Simulation summary

According to HSE06, Ga4Al4As7Sb (Cm) has a theoretical widest DOS gap near the Fermi level EF of 1.401 eV and a theoretical occupied-unoccupied gap of 1.401 eV.